{"compound": "rhombohedral Ge3Sc2SeTe5", "space_group": "R3m", "method": "rVV10", "C33 [GPa]": 38.01, "C44 [GPa]": 17.99, "ν_VRH": 0.251}
{"compound": "V6N2O", "space_group": "P-31m", "method": "DFT-PBEsol", "C33 [GPa]": 438.7, "C44 [GPa]": 105.5, "ν_VRH": 0.283, "polycrystalline P-wave velocity [km/s]": 8.162, "v_t (polycrystal) [km/s]": 4.492, "elastic-constant Debye temperature T_D [K]": 684.8}
{"compound": "trigonal W2Zr2S7Se", "space_group": "P3m1", "method": "GFN1-xTB (tight binding)", "remark": "doubtful: it relaxed to a cell whose proportions differ from the given one's by over 8%", "C33 [GPa]": 77.35, "C44 [GPa]": 8.75, "ν_VRH": 0.317}
{"compound": "Cs4SSe", "space_group": "P4/mmm", "method": "DFT-PBEsol", "C33 [GPa]": 26.00, "C44 [GPa]": 4.85, "ν_VRH": 0.322, "polycrystalline P-wave velocity [km/s]": 2.407, "v_t (polycrystal) [km/s]": 1.232, "elastic-constant Debye temperature T_D [K]": 115.3}